First-principles data

ZrCuGa [P-6m2], neutral Zr-site vacancy (site 1 of 2), 36-atom cell, from the pure elements / r²SCAN+D3(BJ)-ATM / E_form 4.0 eV
MgSiO3 [Imm2], neutral O-site vacancy (site 4 of 4), 30-atom cell, from the pure elements / PBEsol / E_form 6.3 eV
Ba3Ti2PbO9 [P-3m1], F-on-O substitution (next to 2 Ti), 1 in 18 / SevenNet-l3i5 (machine-learned potential) / substitutional energy -1.8 eV
B2 RhIn, Bi-on-In substitution, 1 in 16 / r²SCAN+rVV10 / electronic DOS in a window of about ±0.4 eV centered on the Fermi energy 0.562 states/eV per atom
Y2IrSi2, (100)-oriented film, about 13 Å thick (on the ordered crystal's own axes), with La for the outermost Y / HSE06 / electronic DOS in a window of about ±0.2 eV centered on the Fermi energy 0.441 states/eV per atom
Nb2Co3Sn, (10-10)-oriented film, about 9 Å thick (on the ordered crystal's own axes), with Pt for the outermost Co / r2SCAN / calculated bandgap 0.0 eV
Mg2Ge [P31m], Zn-on-Mg substitution (4-fold site), 1 in 18 / PBEsol / electronic DOS in a window of about ±0.4 eV centered on the Fermi energy 0.240 states/eV per atom
Ga6TeSe5 [P3m1], neutral Se-site vacancy (site 3 of 5), 36-atom cell / rVV10 / calculated energy gap between occupied and unoccupied states 0.125 eV
TaFeSi [Pnma], W-on-Ta substitution, 1 in 8 / PET-OMAD-S (machine-learned potential) / substitutional energy 0.9 eV
CaLa2O2 (100) surface [I4/mmm], 8.2 Å film / HSE12 (remark: doubtful: it includes the strain energy of another functional's geometry) / surface energy per unit area 0.6 J/m²
Fe2PtPdNi2 (101) surface [P4/mmm], 10.2 Å film / r2SCAN / workfunction 4.5 eV
L21 MnCo2Sn, Pd-on-Mn substitution, 1 in 8 / r2SCAN / electronic DOS in a window of about ±0.4 eV centered on the Fermi energy 0.529 states/eV per atom / spin polarisation of the electronic states near the Fermi level -5.50 % / total spin moment per cell 39.66 μ_B / highest spin magnetic moment among all atomic sites 3.495 μ_B
BaPd2Al [Pmmn], (100) surface, 4.3 Å film / r2SCAN / surface energy per unit area 0.9 J/m²
Sc2VIr5B2 [P4/mbm], C-on-B substitution, 1 in 8 / r2SCAN (remark: doubtful) / substitutional energy 2.7 eV
HfCoNiIn (110) surface [F-43m], 4.4 Å film / HSEsol / net magnetization 0.1 Bohr magnetons per atom
CdI2, ultrathin sheet / LDA / electron affinity (EA) 3.7 eV
PdAl2 [Fm-3m], Fe-on-Pd substitution, 1 in 16 / HSE06 (remark: doubtful) / substitutional energy 3.6 eV
LaRh6Ge3As [P-6m2], Zn substituting for Ge, 1 in 9 / r²SCAN+SOC / electronic DOS in a window of about ±0.4 eV centered on the Fermi energy 0.391 states/eV per atom
Na2CdSnTe4 [I-4], Bi-on-Sn substitution, 1 in 4 / HSE06 / calculated widest band gap in the vicinity of the Fermi level 0.889 eV / calculated energy gap between occupied and unoccupied states 0.559 eV / total spin moment per cell 1 μ_B / highest spin magnetic moment among all atomic sites 0.150 μ_B
ordered Ca3Sn0.25Si0.75O [Im-3m] / r2SCAN / formation energy -1.7 eV atom⁻¹
Ca2LaY [P4mm], (110) surface, 7.9 Å film / r²SCAN+SOC / electronic DOS in a window of about ±0.2 eV centered on the Fermi energy 1.264 states/eV per atom
Ca2N [R-3m], neutral N-site vacancy, 36-atom cell / PBEsol / electronic DOS in a window of about ±0.4 eV centered on the Fermi energy 0.363 states/eV per atom
ordered Hf2.75Ti0.25N4 [Pm] / HSE06 / calculated bandgap 1.9 eV
CaNb2Ru3 [P4/mmm] / HSE12s / atomic volume 17 A^3/atom